* H₂(ads) on (Al,Ni)-terminated NiAl(110) with Cl preadsorbed at 8.5 nm⁻², simulation cell of 0.94 nm² in the surface plane: r²SCAN+rVV10//rev-vdW-DF2 (remark: the same calculation in rev-vdW-DF2 missed its lab check on clean surfaces) adsorption energy (negative if bound) -0.04 eV, change in adsorption energy from the clean surface (positive if weaker) 0.00 eV
* α-cristobalite SiO₂(101) surface with 4.9 single silanol groups per nm², N atom (in C4H12N2Si; bonded to 2 C and Si; accepting an H bond from O) of the adsorbed product of the step O-SiH(NMe2)2* + H → O-Si(NMe2)2* + H2 (earlier: SiH(NMe2)3 binds at O-H and loses NMe2 as HNMe2), coverage = 0.61/nm2: r²SCAN+rVV10 (remark: the product may have lower forms) shortest bond length N-C 1.46 Å, longest bond length N-C 1.47 Å, bond length N-Si 1.77 Å, hydrogen-bond length from H to its acceptor (accepted from O) 1.63 Å, height above the adsorbate-free surface's top heavy atom 1.7 Å
* O-site F dopant in a-InGaZnO₄ (270 K/ps quench), O site coordinated by one Ga (1.88 Å), two In (2.08, 2.36 Å) and one Zn (2.28 Å) in the pristine host, Fermi level at CBM, relative to ½F₂ and ½O₂: HSE06 (relaxed in HSE06) (remark: a learned potential made the glass; not checked against measurements; one site in one model) formation energy (charge +1) -0.77 eV
* barium-doped tetragonal ZrO₂ (space group P42/nmc) with Ba on 3.12% of its cation sites and compensating vacancies on 1.56% of its O sites, epitaxially strained to the (111) plane of the polar phase at -1% biaxial strain, in its own lowest-energy orientation, single Zr₃₁BaO₆₃ SQS: r²SCAN+rVV10 mean Born effective charge of Ba 2.83 e, mean Born effective charge of Zr 5.42 e, mean Born effective charge of O -2.71 e
* amorphous SiOCN network in which 11% of the atoms are hydrogen (simulation cell Si₄₀O₄₀N₁₈C₁₀H₁₄), one HF molecule, in the ring of 7 Si, 2 N and 5 O forming one cell's limiting constriction, whose centre lies 1.57 Å from the nearest atom of the undistorted network, shortest contact 1.43 Å for H···O: r²SCAN+rVV10 (remark: not checked against measurements; the glass is a bond-switching model; for the intact gas, which may also react with the glass) barrier to permeation (highest point of the easiest path through the glass, relative to the free gas) 0.81 eV, barrier to diffusion (highest point of the easiest path through the glass, relative to the lowest site) 1.45 eV, zero-point correction to the barrier to permeation 0.09 eV
* a-Si₃N₄ slab terminated by NH₂ (4.3 nm⁻²) and NH (4.3 nm⁻²), reaction NH2* + CF3C2H4SH → C3H4F3S* + NH3, lateral cell area: 1.16 nm²: r²SCAN+rVV10 (remark: not checked against measurements; its edge-sharing tetrahedra may be unusually reactive; one patch of a glass that a learned potential made; the slab has a lower form) reaction energy (from the separated reactants to the adsorbed products) -0.89 eV, reaction energy (from the separated reactants to the separated products) -0.35 eV, desorption energy of the gaseous product 0.54 eV
* pristine (0001) facet of α-phase Al₂O₃, O atom (bonded to C, and to Al of the surface; accepting an H bond from O) of intact adsorbed acetylacetone (enol), coverage = 0.73/nm2: r²SCAN+rVV10 (remark: at best metastable, as a reacted form is lower) bond length O-C 1.27 Å, bond length O-Al (to the surface) 1.92 Å, hydrogen-bond length from H to its acceptor (accepted from O) 1.96 Å, height above the adsorbate-free surface's top heavy atom 2.1 Å
* zinc-blende Ge₀.₅Si₀.₅, C on the Si site (C_Si), ordered host, 1×10²⁰ defects per cm³ in charge state 0: r²SCAN + T-matrix and Boltzmann transport (remark: this method missed its lab check; the real, disordered material conducts heat much less well) lattice thermal conductivity at 200 K 134 W/(m K), lattice thermal conductivity at 400 K 70.1 W/(m K), lattice thermal conductivity at 600 K 48.1 W/(m K)
* gaseous HfF, name: hafnium monofluoride: binary-encounter-Bethe (BEB) theory on Hartree-Fock orbitals with an ωB97M-V threshold (remark: not checked against measurements; its ionization threshold is unsure; Hartree-Fock's electronic state may differ from DFT's) total electron-impact ionization cross section at 50 eV 6.45 Å², total electron-impact ionization cross section at 70 eV 6.43 Å², total electron-impact ionization cross section at 100 eV 6.06 Å², total electron-impact ionization cross section at 200 eV 4.74 Å², total electron-impact ionization cross section at 500 eV 2.81 Å², total electron-impact ionization cross section at 1000 eV 1.72 Å²
* clean (110) facet of W, reaction ZrCl4 → ZrCl3* + Cl* at a full inhibitor layer of butanethiol (bound by BuSH → C4H9* + S* + ½ H2; 2.7 per nm²), lateral cell area: 1.48 nm²: r²SCAN+rVV10 (remark: the inhibitors move aside, over an unknown barrier) reacting Zr-Cl distance at the transition state 3.07 Å, reacting Zr-W distance at the transition state 3.12 Å, reacting Cl-W distance at the transition state 2.49 Å
* gaseous Si(NH2)4⁺, doublet, cation of: tetraaminosilane: ωB97X-D3(BJ) shortest Si-N distance (center to ligand) 1.668 Å, longest Si-N distance (center to ligand) 1.756 Å, smallest N-Si-N angle 89 degrees, largest N-Si-N angle 118 degrees
* single Ta atom on freestanding pristine monolayer 1T-ZrS₂, as adsorbed: r²SCAN+rVV10 (remark: this method missed its lab check) distance from the sheet's mid-plane 2.27 Å
* MoNF₄_ads + H_ads → MoNF₃_ads + HF_ads on Mo₂N(001) (β phase, Mo/N-terminated): optB88-vdW//rev-vdW-DF2 (remark: this method puts whole depositions too far uphill) reaction energy (each species adsorbed separately) 0.86 eV
* cubic diamond (carbon), divacancy (V_C–V_C), ground-state configuration in each charge state: DD-r²SCAN lowest principal value of the elastic dipole (positive if it expands the crystal) (charge -2, Fermi level at the valence band top) -2.4 eV, middle principal value of the elastic dipole (positive if it expands the crystal) (charge -2, Fermi level at the valence band top) 0.9 eV, highest principal value of the elastic dipole (positive if it expands the crystal) (charge -2, Fermi level at the valence band top) 0.9 eV
* gas-phase reaction GaEt3(CO) → GaEt3 + CO: CCSD(T)//PBE0-D3(BJ) bond dissociation enthalpy at 298 K 18.6 kJ/mol
* the aqueous cleavage of the Si-O bond of Si(OSiH3)(CH3)2-OSiH3 (a cluster model of a low-k organosilicate) by water, 3 further explicit waters, in pure water, an alternative to the lowest path found, associative path: PBE0-D3(BJ)/SMD//B3LYP-D4 (remark: this method missed its lab check) Gibbs energy barrier at 25 °C (largest rise from the reactants or any minimum reached first) 127.2 kJ/mol